Crystal, Symmetry, Theory, Result
HO-Si-Si(O)-Br dimer structure (ε = +1%), -, GGA-PBE, ionisation energy 4.98 eV
Ca3Y2Ni7, P-3m1, r2SCAN meta-GGA, density 5.83 g/cm³; energy above competing phases 166 meV/atom; cohesive energy 4.01 eV/atom; states at Fermi level 0.49 per eV per atom